DFT results

We ran r2SCAN+rVV10//rev-vdW-DF2 on H2O adsorbed on Ir(100) (remark: the same calculation in rev-vdW-DF2 missed its lab check) and found that its Ead (negative = bound) is -0.72 eV.

When H2 adsorbed on the Ru(0001) surface precovered with 2.9 × 10^14 PF3/cm² (A = 1.02 nm²) is calculated with rev-vdW-DF2 (remark: this method missed its lab check on clean surfaces), the Ead (negative = bound) is -0.54 eV.

When F2 adsorbed on Si(111), with one Cl on each top Si atom (coverage 0.87 per nm², intact) is calculated with r2SCAN+rVV10 (remark: not checked against measurements; at best metastable, as a reacted form is lower in r2SCAN+rVV10), the energy of adsorption, negative when adsorption is favorable is -0.10 eV.

We ran RPBE//rev-vdW-DF2 on N2H4 on Cp-precovered Rh(211) (1.7 Cp/nm²) (1.78 nm² cell) (remark: the same calculation in rev-vdW-DF2 missed its lab check on clean surfaces; the search may have missed a lower arrangement of the layer) and found that its Ead (negative = bound) is -0.59 eV.

When Co(CO)4 adsorbed on Si-terminated CoSi2(111) precovered with 5.4 I per nm² (1.12 nm² cell) is calculated with optB88-vdW//rev-vdW-DF2 (remark: the same calculation in rev-vdW-DF2 missed its lab check on clean surfaces), the Ead (negative = bound) is -1.24 eV and the E_ads − E_ads(clean surface), positive if weaker is 0.57 eV.

We ran RPBE//rev-vdW-DF2 on CH3 adsorbed on Mo(110) precovered with 7.1 CO per nm² (1.12 nm² cell) (remark: the same calculation in rev-vdW-DF2 missed its lab check on clean surfaces) and found that its Ead (negative = bound) is -1.82 eV and its E_ads − E_ads(clean surface), positive if weaker is 0.22 eV.

When adsorbed NiCl2 on NiAl(110) (mixed Al/Ni termination, H precoverage 12.8 nm⁻²) (A = 0.94 nm²) is calculated with r2SCAN+rVV10//rev-vdW-DF2 (remark: the same calculation in rev-vdW-DF2 missed its lab check on clean surfaces; the layer rearranges into a higher form than its reference, and a lower one may exist), the Ead (negative = bound) is -2.75 eV and the E_ads − E_ads(clean surface), positive if weaker is 0.01 eV.